{"compound": "CuAuV2O6", "space_group": "R3", "method": "PBEsol", "remark": "doubtful: it relaxed to a cell whose proportions differ from the given one's by over 8%", "mean electron mass [electron masses]": 2.73}
{"compound": "infinite-layer LaNiO2", "system": "-0.8% biaxial strain parallel to (001)", "method": "HSEsol", "density of states within about 0.2 eV of the Fermi level [states/eV per atom]": 0.078, "spin polarisation near the Fermi level [%]": 67.71, "largest spin moment on one atom [μB]": 0.958}